Computed values

formula	symmetry	case	functional	share of the equilibrium shape on {001} [%]
lithium strontium ruthenium silicide Li2SrRuSi	P4/nmm	-	r2SCAN	63
MgAs2O6	P42/mnm	face: (0 0 1)	r2SCAN	0.0
ruthenium thallium phosphide Ru2TlP2	I4/mmm	face: (0 0 1)	r2SCAN	77
cadmium tin diarsenide (CdSnAs2)	P-4m2	face: (0 0 1)	r2SCAN+rVV10	16